First-principles data

clean W(110) surface, surface W atom (bonded to 10 W, and to Ti of the adsorbate; level with the adsorbate-free surface's top heavy atom) beside the adsorbed product of the step TiCl4 → TiCl3* + Cl*, surface coverage 0.88 nm⁻² by r2SCAN ΔSCF on r2SCAN+rVV10 geometries (remark: its lab check passed, but had no case like this; the product may have lower forms) → W 4f7/2 binding energy (referenced to the Fermi level, calibrated to one measured line) 30.92 eV, ΔBE(W 4f7/2) vs. the substrate peak -0.47 eV, initial-state term of ΔEB(W 4f7/2) relative to the substrate line -0.41 eV, screening component of the substrate-referenced tungsten 4f7/2 binding-energy shift -0.06 eV